Simulation summary

- C interstitial near the nitrided SiO2/4H-SiC interface on the polar (0001) and (000-1) faces, 5.6 Å into the amorphous SiO2 from interface 2, the C face, (000-1), of 4H-SiC against nitrided SiO2, bonded to 2 O + 1 Si at charge +2, bonded to 1 O + 2 Si at charge -2, Fermi level at the VBM of 4H-SiC, against graphite: DFT-r2SCAN (remark: one site in one model; not checked against measurements) ΔH_f (q = +1) 4.03 eV
- cyclo[CCH2CHCHCCH2CHCH] adsorbed on Rh(100): r²SCAN+rVV10//rev-vdW-DF2 (remark: the same calculation in rev-vdW-DF2 missed its lab check) ΔE_form (ref. CH4(g) and H2(g)) 7.22 eV
- CH2/NiSi2(111) (Si-terminated, Si precoverage 15.6 nm⁻²), in-plane cell area 1.15 nm²: optB88-vdW//rev-vdW-DF2 (remark: the same calculation in rev-vdW-DF2 missed its lab check on clean surfaces; the surface itself rearranges; an adsorbed state may be short-lived) ΔE_form (ref. CH4(g) and H2(g)) 0.88 eV, change in adsorption energy relative to the clean surface (positive = weaker binding) -0.17 eV
- CF2C(O)CHC(CF)O adsorbed on Al/Cu-terminated θ-CuAl2(101): r²SCAN+rVV10//rev-vdW-DF2 (remark: the same calculation in rev-vdW-DF2 missed its lab check) formation energy ΔE_f with respect to gaseous H2O, CH4, HF and H2 8.76 eV
- CHOH adsorbed on the Ru(0001) surface precovered with 4.9 × 10^14 C2H5/cm², in-plane cell area 1.02 nm²: optB88-vdW//rev-vdW-DF2 (remark: the same calculation in rev-vdW-DF2 missed its lab check on clean surfaces; the layer rearranges into a higher form than its reference, and a lower one may exist; an adsorbed state may be short-lived; the layer has a lower arrangement that the search missed; the search may have missed a lower arrangement of the layer) ΔE_f (vs. CH4(g), H2O(g), H2(g)) 1.51 eV, change in adsorption energy relative to the clean surface (positive = weaker binding) 0.34 eV
- cyclo[C(CH2CH3)(O)CHCCCH]* on Ir(100): rev-vdW-DF2 (remark: this method missed its lab check) ΔE_f (vs. CH4(g), H2O(g), H2(g)) 6.40 eV
- substitutional fluorine impurity (F_O) in an amorphous oxide of Ga and Zn in the atomic ratio 2:1, O site originally coordinated by two Ga (1.83, 1.84 Å) and one Zn (2.02 Å), Fermi level at the CBM, referenced to ½F2 and ½O2: DFT-r2SCAN (remark: a learned potential made the glass; not checked against measurements; one site in one model) charged-state formation energy (q = +1) -0.43 eV, charged-state formation energy (q = -1) 1.05 eV
- SiHI2 adsorbed on the I-precovered Si-terminated C54-TiSi2(111) surface (5.9 I/nm²), in-plane cell area 1.36 nm²: optB88-vdW//rev-vdW-DF2 (remark: the same calculation in rev-vdW-DF2 missed its lab check on clean surfaces; the surface itself rearranges; the layer rearranges into a higher form than its reference, and a lower one may exist; the layer has a lower arrangement that the search missed) ΔE_f (vs. HI(g), SiH4(g), H2(g)) -1.74 eV, change in adsorption energy relative to the clean surface (positive = weaker binding) 0.75 eV
- ZrCp2Cl adsorbed on Al-terminated D023-ZrAl3(110): rev-vdW-DF2 (remark: this method missed its lab check; some starts fell apart, so it may be short-lived) E_form using solid Zr and CH4, HCl and H2 gases as references 6.84 eV
- cyclo[C(CCH2)CCHCHCH]* on Co/Si-terminated CoSi2(110): rev-vdW-DF2 (remark: this method missed its lab check) ΔE_form (ref. CH4(g) and H2(g)) 7.42 eV
- atomic H adsorbed on Ni-terminated δ-Ni2Si(100) (axes b < a < c) precovered with 5.7 Cl per nm², 1.05 nm² cell: RPBE//rev-vdW-DF2 (remark: the same calculation in rev-vdW-DF2 missed its lab check on clean surfaces) formation energy relative to H2(g) -0.15 eV, change in adsorption energy relative to the clean surface (positive = weaker binding) 0.03 eV
- interstitial O near the SiO2/Si0.5Ge0.5(001) interface, with Si0.5Ge0.5 strained to match Si, 0.9 Å into the Si0.5Ge0.5 from interface 2, bonded to 2 Si at charge 0, bonded to 2 Si at charge -2, Fermi level at the VBM of Si0.5Ge0.5, against O2 molecules: DFT-HSE06 (remark: one site in one model; its depth differs with its charge; not checked against measurements) ΔH_f (q = -2) 0.92 eV
- Ga_Si near the Si3N4/GaN polar-face interfaces, 2.6 Å into the amorphous Si3N4 from interface 1, the Ga face, (0001), of GaN against Si3N4, at a site bonded to 4 N, Fermi level at the VBM of GaN, against α-Ga and Si: DFT-HSE06 (remark: one site in one model; the defect moves or rebonds away from this site; a hybrid's energy for a metal is a doubtful reference; not checked against measurements) ΔH_f (q = 0) 3.86 eV, ΔH_f (q = -1) 4.68 eV
- substitutional fluorine impurity (F_O) in an amorphous oxide of Ga and Zn in the atomic ratio 1:2, in place of an O atom that was bonded to Ga at 1.89 and 1.95 Å and Zn at 2.09 and 2.15 Å, Fermi level at the bottom of the conduction band, with 1/2 F2 and 1/2 O2 as references: HISS (remark: a learned potential made the glass; not checked against measurements; one site in one model; may include the glass's own relaxation) charged-state formation energy (q = +1) 0.21 eV, charged-state formation energy (q = -1) -0.17 eV
- Al(C2H5)Cp adsorbed on Al-terminated NiAl(100): r²SCAN+rVV10//rev-vdW-DF2 (remark: the same calculation in rev-vdW-DF2 missed its lab check; an adsorbate's ring lies on the surface, and has nearly left its metal) formation energy referenced to solid Al and gas-phase CH4 and H2 5.93 eV
- Ga on Hf's site near the interface of amorphous HfO2 on amorphous In3GaZn2O8, 0.1 Å into the amorphous In3GaZn2O8 from interface 1, at a site bonded to 6 O, Fermi level at the VBM of amorphous In3GaZn2O8, against α-Ga and hcp Hf: DFT-r2SCAN (remark: one site in one model; not checked against measurements) ΔH_f (q = +1) 6.32 eV, ΔH_f (q = 0) 6.88 eV, ΔH_f (q = -1) 7.07 eV
- oxygen vacancy near the interface between a HfO2/SiO2 stack and Si0.75Ge0.25(001) strained to the silicon lattice, 2.8 Å into the amorphous SiO2 from interface 1, the upper (001) face of Si0.75Ge0.25 against SiO2, at a site bonded to 2 Si, Fermi level at the VBM of Si0.75Ge0.25, against O2 molecules: DFT-r2SCAN (remark: one site in one model; not checked against measurements) ΔH_f (q = 0) 6.33 eV
- COOH adsorbed on Mo(321) precovered with 3.6 N(CH3)2 per nm², 1.11 nm² cell: rev-vdW-DF2 (remark: this method missed its lab check on clean surfaces) ΔE_f (vs. H2O(g), CH4(g), H2(g)) 0.47 eV, change in adsorption energy relative to the clean surface (positive = weaker binding) 0.10 eV
- SiH3 at Si-terminated MoSi2(112) (tetragonal polymorph) precovered by 6.5 CH3 per nm², in-plane cell area 1.24 nm²: optB88-vdW//rev-vdW-DF2 (remark: the same calculation in rev-vdW-DF2 missed its lab check on clean surfaces; the surface itself rearranges; the layer has a lower arrangement that the search missed; may include a further rebuilding of the surface) ΔE_form (ref. SiH4(g) and H2(g)) -0.29 eV, change in adsorption energy relative to the clean surface (positive = weaker binding) 0.51 eV
- SiH adsorbed on Si-terminated Mo3Si(110) precovered with 4.4 Cl per nm², 1.35 nm² cell: rev-vdW-DF2 (remark: this method missed its lab check on clean surfaces) ΔE_form (ref. SiH4(g) and H2(g)) -0.86 eV
- F_O in amorphous In-Ga-Zn-O (In:Ga:Zn = 1:3:6), site average, E_F at the conduction-band edge, referenced to ½F2 and ½O2: DD-PBE0 (remark: a learned potential made the glass; not checked against measurements) charged-state formation energy (q = +1) -0.10 eV
- H adsorbed on the Co/Si-terminated (100) surface of CoSi with 5.1 preadsorbed I atoms per nm², in-plane cell area 1.17 nm²: rev-vdW-DF2 (remark: this method missed its lab check on clean surfaces; the search may have missed a lower arrangement of the layer) formation energy relative to H2(g) -0.16 eV, change in adsorption energy relative to the clean surface (positive = weaker binding) 0.06 eV
- adsorbed SiF2N(CH3)2 on Si-terminated Mo5Si3(110): RPBE//rev-vdW-DF2 (remark: the same calculation in rev-vdW-DF2 missed its lab check) formation energy with respect to gaseous CH4, NH3, SiH4, HF and H2 -0.53 eV
- O vacancy near an interface of the HfO2/SiO2/Si(110) stack, 0.1 Å into the amorphous HfO2 from interface 2, the first interface of SiO2 with HfO2, at a site bonded to 2 Hf + 1 Si, Fermi level at the VBM of Si, against O2 molecules: HISS (remark: one site in one model; not checked against measurements) ΔH_f (q = +1) 5.60 eV, ΔH_f (q = 0) 6.69 eV
- F on O's site in amorphous In-Ga oxide (In:Ga = 1:5), at an O site originally bonded to Ga at 1.84 Å, Ga at 1.87 Å, In at 2.09 Å, Fermi level at the conduction band minimum, against ½F2 and ½O2: HSE06 (relaxed in HSE06) (remark: a learned potential made the glass; not checked against measurements; one site in one model; includes a lasting rearrangement of the glass) charged-state formation energy (q = +1) -0.79 eV
- near-interface V_Si in the Si(001)/SiO2 system, interface model 3, distance to interface 1: 0.5 Å, within Si, site coordination: 4 Si, Fermi level: Si VBM, reference phase: Si: DFT-HSE06 (remark: one site in one model; includes a wider rearrangement of the stack; its rebonding leaves an atom further out short of a bond; not checked against measurements) ΔH_f (q = -2) 4.30 eV
- interstitial O near the Si2N2O/Si(001) interface, d = 0.3 Å into Si, interface 2, q = 0: bonded to 2 Si, q = -2: bonded to 2 Si, E_F at VBM of Si, referenced to O2 molecules: HISS (remark: one site in one model; the defect moves or rebonds away from this site; not checked against measurements) ΔH_f (q = -2) -0.04 eV
- Si-terminated tetragonal WSi2(112) with 6.4 CH per nm² preadsorbed plus adsorbed atomic H, in-plane cell area 1.24 nm²: rev-vdW-DF2 (remark: this method missed its lab check on clean surfaces; the surface itself rearranges) formation energy relative to H2(g) -0.47 eV, change in adsorption energy relative to the clean surface (positive = weaker binding) 0.10 eV
- near-interface O_i at the GaN(0001)/HfO2 interface, 5.4 Å into the GaN from interface 2, the N face, (000-1), of GaN against HfO2, bonded to 4 Ga at charge +2, bonded to 2 Ga + 1 N at charge 0, Fermi level at the VBM of GaN, against O2 molecules: DFT-r2SCAN (remark: one site in one model; not checked against measurements) ΔH_f (q = 0) 1.59 eV
- Zn substituting for Al near the a-Al2O3/a-InGaZn4O7 interface, 5.1 Å into the amorphous Al2O3 from interface 2, at a site bonded to 5 O, Fermi level at the VBM of amorphous InGaZn4O7, against hcp Zn and fcc Al: DFT-HSE06 (remark: one site in one model; a hybrid's energy for a metal is a doubtful reference; not checked against measurements) ΔH_f (q = 0) 5.86 eV, ΔH_f (q = -1) 6.91 eV
- CH3C(CH)O adsorbate on the Al/Ru-terminated RuAl(110) facet: r²SCAN+rVV10//rev-vdW-DF2 (remark: the same calculation in rev-vdW-DF2 missed its lab check; the slab's lower magnetic state isn't used) ΔE_f (vs. CH4(g), H2O(g), H2(g)) 2.17 eV
- an O vacancy near the interface of Al2O3 on Ga-terminated GaAs(001), 1.3 Å into the amorphous Al2O3 from interface 2, the lower cation-terminated (001) face of GaAs against Al2O3, at a site bonded to 2 Al + 1 Ga, Fermi level at the VBM of GaAs, against O2 molecules: DFT-HSE06 (remark: one site in one model; not checked against measurements) ΔH_f (q = +1) 3.69 eV, ΔH_f (q = 0) 4.42 eV